Calculated properties

According to r2SCAN+rVV10, the 8-formula-unit perovskite BaTiO₃ cell containing 1 Bi and 1 Li in place of Ba atoms (lowest arrangement found, stress-free, space group P4mm) (remark: not checked against measurements) has an average Ti–ligand bond length of 1.932 angstrom, a shortest Ti bond length of 1.769 angstrom, an ECoN(Ti) of 5, a greatest distance of any Ti atom from its ideal site of 0.26 angstrom and a greatest distance of any O atom from its ideal site of 0.09 angstrom. According to HSE06 ΔSCF on r2SCAN geometries, an O atom (neighbours Ga at 1.87 Å (which has 4 O), Ga at 1.88 Å (4 O), Ga at 1.92 Å (4 O); 2.56 Å from the defect) at an O vacancy holding one H (charge +1; as H on metal; the missing O was bonded to 3 Ga; nearest metals Ga at 1.9 Å, Ga at 2.2 Å, Ga at 2.6 Å, Ga at 2.7 Å and Ga at 2.9 Å) in amorphous Ga2O3 (remark: not checked against measurements; a learned potential made the glass; without the cell's charged background, about 0.2 eV higher per unit of positive charge) has an O 1s core-level binding energy shift relative to the O average in the defect-free film of 0.92 eV. According to RPBE, Co-for-Si substitution at the Σ5 (310)[001] STGB of fluorite NiSi₂ (one solute atom per 0.92 nm²) (remark: not checked against measurements) has a segregation energy at the most stable site, relative to a substitutional site in bulk NiSi₂ (negative = favorable segregation) of -0.10 eV. At the GGA-PBEsol level, S occupying an interstitial site at a ⟨100⟩ dislocation of edge character in W in Im-3m (Burgers vector ⟨100⟩, line along ⟨011⟩, glide plane (011), one defect per 8.9 Å of line) shows a shortest interatomic distance to S in the bulk crystal of 2.12 angstrom and a q_Löwdin(S), bulk of 0.38 e. According to rev-vdW-DF2, the reaction Sc(Me-amd)Cp2* → Sc(cyclo[CCHCHCHCH])(Me-amd)(Cp)* + H* on Al/Sc-terminated Al3Sc(111) precovered with 2.5 CH3CH(CH2)CH3 per nm² (2.03 nm² cell, Me-amd: N,N'-dimethylacetamidinate) (remark: this method missed its lab check on clean surfaces' barriers; any barrier to entering the layer is left out) has an energy of the activated complex relative to the reactant in the gas phase of 0.01 eV. According to HSE06 hybrid DFT, a regular Si-Si bond with added H near the interface of SiO2 on Si0.5Ge0.5(001) strained to Si (1.6 Å into the Si0.5Ge0.5 from interface 1) (remark: one site in one model; a metastable level; its depth differs with its charge; this method missed its lab check) has a Fermi level position above the Si₀.₅Ge₀.₅ VBM where the stable charge state changes between +1 and 0 of 0.39 eV and a Fermi level position above the Si₀.₅Ge₀.₅ VBM where the stable charge state changes between 0 and -1 of 0.31 eV. At the BEEF-vdW on rev-vdW-DF2 geometries level, an ordered monolayer of the phosphonic acid C6H2F5O3P (R-PO(OH)2 → RPO3H* + ½ H2, R = pentafluorophenyl) on bare (100) surface of TiN (remark: not checked against measurements; a small difference, which magnifies errors) shows a grafting energy per additional molecule between grafting densities of 2.80 and 3.20 nm⁻² (negative = favourable) of -4.3 eV and a grafting energy per additional molecule between grafting densities of 3.20 and 3.74 nm⁻² (negative = favourable) of -1.7 eV. According to rev-vdW-DF2, the band of the antisymmetric C-H stretch of CH3 bonded to Si (4 modes per cell) at the reacting site after the step O-H* + SiMe3(OMe) → O-SiMe2(OMe)* + CH4 on OH-terminated α-cristobalite SiO₂(101) with 4.9 single Si-OH groups per nm² (1.6 nm² cell) (remark: such values missed their lab check in r2SCAN+rVV10; the product may have lower forms) has an intensity-weighted harmonic frequency ΣI_iω_i/ΣI_i of 3019 1/cm. At the r2SCAN-D4//ωB97X-D3(BJ) level, the gas-phase dissociative electron attachment e⁻ + Zr(NHMe)(NMe2)3 → Zr(NHMe)(NMe2)2⁻ (rearranged) + NMe2 (remark: not checked against measurements) shows a 0 K thermochemical threshold energy of 3.44 eV. At the r2SCAN+rVV10 level, an As dangling bond (backed by one As, one Ga and one In) near the interface of Al2O3 on As-terminated In0.5Ga0.5As(001) (1.4 Å into the In0.5Ga0.5As from interface 2, the lower As-terminated (001) face of In0.5Ga0.5As against Al2O3, total charge 0, reaction: among the atoms of As-Cl + H2O, a step that breaks As-Cl, Al-O, Al-O and O-H and forms As-O, O-H, O-Al, Al-Cl and Al-O) (remark: one path at one site in one model; an end point may not be fully relaxed; not checked against measurements) shows an E_final − [E(isolated neutral passivated site) + E(H₂O, gas)] of 0.45 eV. At the rev-vdW-DF2 + harmonic transition-state theory level, inward diffusion of S at the Ru(0001) surface (1.7 S atoms/nm², from its most stable site on the surface to that 2.15 to 4.3 Å deep) (remark: not checked against measurements; the saddle leads to a state with a displaced host atom) shows a log₁₀(k/s⁻¹) at 200 °C of -60.4, a log₁₀(k/s⁻¹) at 300 °C of -47.7 and a log₁₀(k/s⁻¹) at 400 °C of -38.8. According to r2SCAN meta-GGA, H at an interstitial site in amorphous In-Zn oxide (In:Zn = 2:1 at. ratio) (168-atom sample no. 1, Fermi level at the conduction band minimum, against ½H2) (remark: a learned potential made the glass; the activation energy is too high, to judge by measurements) has an E_f + Em (lowest formation energy, long-range migration barrier), q = +1 of -0.38 eV. At the B3LYP-D4/C-PCM level, the transition state in the aqueous cleavage of the Zn-O bond of Zn(OH)(H2O)2-OSn(OH)3 (a cluster model of an oxide of In, Ga, Zn or Sn, such as IGZO or ITO) by OH⁻ (3 further explicit waters, etchant at 1 mol/L, hydrolysis; at this point: Zn-O forms and Zn-O breaks) shows an interatomic distance r(Zn-O) for the bond to the departing group of 2.632 angstrom, an abs(ν_imag) of 85 1/cm, a length of the partially formed Zn-O bond of 2.181 angstrom and an angle between the forming bond and the leaving-group bond of 63 degrees. At the r2SCAN+rVV10 level, one triplet O2 molecule in BSG dielectric containing four boron atoms per 15 silicon atoms (represented by Si₃₀B₈O₇₂) (at one cell's lowest site, centred 3.22 Å from the nearest atom of the undisturbed glass, closest contact O to B 3.16 Å, at rest) (remark: the glass is a bond-switching model; the search can miss sites where the gas takes an electron or reacts) shows a net AIM charge on the molecule of 0.00 e, a fraction of the gas-phase spin moment remaining localized on the molecule of 1, a bond length of the molecule of 1.225 angstrom, a max. glass-atom displacement of 0.02 angstrom and an E_strain (glass) of 0.00 eV. According to binary-encounter-Bethe (BEB) theory on Hartree-Fock orbitals with an ωB97M-V threshold, gaseous Al(nPr)Cl2 (name: dichloro(propyl)aluminium) (remark: this method missed its lab check) has a maximum total electron-impact ionization cross section of 16.5 Å². According to rev-vdW-DF2 with HSE06 band edges, W(Pb) in clausthalite (PbSe) (with the pure elements as reservoirs) (remark: not checked against measurements) has a defect formation energy at mid-gap of 2.52 eV and a favored charge state for the Fermi level at the gap center of 4 e.